First-principles data

Task: estimate the DD-PBE0 on HSE06 geometries result for the $\mathrm{Ge_{La}}$–$\mathrm{O_{i}}$ complex in A-type La$_{2}$O$_{3}$ (charge +2, spin 1/2, about C1 symmetry, nucleus: La with 7 O at 2.34 to 2.81 Å, 4.78 Å from the atom with the most spin) (remark: the isotropic part lacks core polarization).
Answer: ¹³⁹La isotropic hyperfine coupling constant 7.28 MHz and axial component T of the ¹³⁹La A-tensor (A∥ = a$_{iso}$ + 2T) 1.44 MHz